First-principles data

We ran PBEsol on HSE06 geometries on the complex formed by Hf incorporated on the Zr sublattice and C incorporated on the O sublattice in monoclinic ZrO2 (charge +3, spin 1/2, on the O site with 3 Zr at a mean 2.09 Å, about C1 symmetry, nucleus: Zr with 6 O at 2.06 to 2.21 Å and 1 C at 2.33 Å, 2.33 Å from the atom with the most spin) and found that its e²qQ/h (⁹¹Zr) is 36.7 MHz and its net spin within the atom's Voronoi cell is 0.115 electrons.